| compound | case | theory | remark | thermochemical threshold energy at 0 K [eV] |
|---|---|---|---|---|
| gas-phase dissociative electron attachment e⁻ + HfCl(NMe2)2 → HfCl(NMe2) + NMe2⁻ | - | PBE0-D3(BJ)//ωB97X-D3(BJ) | not checked against measurements; the spin-orbit correction may lower a closed shell slightly too much | 3.56 |
| gas-phase ion-pair formation e⁻ + InEt2 → InEt⁺ + C2H5⁻ + e⁻ | - | PBE0-D3(BJ)//ωB97X-D3(BJ) | not checked against measurements | 8.14 |
| H atom elimination from GeH₂FCl upon gas-phase electron capture to leave the GeHFCl⁻ anion | - | ωB97M-V//ωB97X-D3(BJ) | not checked against measurements | 0.56 |
| gas-phase electron-impact dissociative ionization GeCl₂(PH₃) + e⁻ → PH₃⁺ + GeCl₂ + 2e⁻ | - | CCSD(T)//ωB97X-D3(BJ) | not checked against measurements | 10.16 |
| gas-phase dissociative electron attachment e⁻ + Ti(OEt)2 → Ti(OEt) + OEt⁻ | - | r2SCAN-D4//ωB97X-D3(BJ) | not checked against measurements; a ground state's spin is unsure | 3.31 |
| gas-phase ion-pair formation e⁻ + iPrNH2 → (CH3)2CNH2⁺ + H⁻ + e⁻ | parent molecule: isopropylamine | r2SCAN-D4//ωB97X-D3(BJ) | not checked against measurements | 8.25 |
| the gas-phase dissociative electron attachment e⁻ + OsO3F → OsO2F⁻ + O | - | ωB97M-V//ωB97X-D3(BJ) | not checked against measurements | 0.90 |
| gas-phase dissociative electron attachment e⁻ + W(vinyl)F5 → W(vinyl)F4 + F⁻ | - | ωB97M-V//ωB97X-D3(BJ) | not checked against measurements | 0.72 |
| gas-phase dissociative ionization e⁻ + Cu(allyl)2 → Cu(allyl) + allyl⁺ + 2 e⁻ | - | B2GP-PLYP-D3(BJ)//ωB97X-D3(BJ) | not checked against measurements | 9.41 |
| dissociative ionization of gaseous CoCl₂(AsH₃) into CoCl(AsH₃) + Cl⁺ + 2 e⁻ by electron impact | - | ωB97M-V//ωB97X-D3(BJ) | not checked against measurements | 16.51 |
| dissociative ionization of gaseous TaO(NH₂) into Ta(NH₂) + O⁺ + 2 e⁻ by electron impact | - | r2SCAN-D4//ωB97X-D3(BJ) | not checked against measurements | 21.83 |
| gas-phase ion-pair formation e⁻ + TeHPh → TeH⁻ + Ph⁺ + e⁻ | - | B2GP-PLYP-D3(BJ)//ωB97X-D3(BJ) | not checked against measurements | 8.95 |